Calculated properties

VAg₂Cs₄PS₈ (space group F222, no. 22) by HSE → net moment 0.00 μB/atom
In₅Ge₃ (space group P1̄, no. 2) by r²SCAN → density 6.31 g/cm³, cohesive energy 2.93 eV/atom, states at Fermi level 0.28 per eV per atom